Computed values

Pm2Cd3F12 (No. 147); HSE (remark: 4f levels left out); calculated Eg^dir 5.81 eV; calculated band gap including spin-orbit coupling 5.76 eV
BaCaW2O8 (C2/m); HSE; calculated bandgap energy 6.49 eV